First-principles data

crystal	case	theory	remark	infrared band strength per cell for out-of-plane polarisation [km/mol]
α-cristobalite SiO2(101) with 4.9 single silanols per nm²	band of the Si-O stretch of O bonded to Mo and Si (mixed with the Si-O stretch of OH bonded to Si; Mo-O stretch of O bonded to Mo and Si; one mode per cell) at the reacting site after the step O-MoCl4* + N2H4 → O-MoCl3(NHNH2)* + HCl (earlier: MoCl5 binds at O-H and loses Cl as HCl), 1.6 nm² cell	DFT-PBEsol	not checked against measurements; the product may have lower forms	420